Calculated properties

hafnium iridium silicide Hf2Ir3Si (R-3m) by DFT-r2SCAN -> Bader volume averaged over Hf sites 13.0 Å³, Bader volume averaged over Ir sites 19.7 Å³, Bader volume averaged over Si sites 10.5 Å³
Tb3ReO7 (Amm2) by DFT-r2SCAN -> Bader volume averaged over Tb sites 13.8 Å³, Bader volume averaged over Re sites 10.3 Å³, Bader volume averaged over O sites 13.1 Å³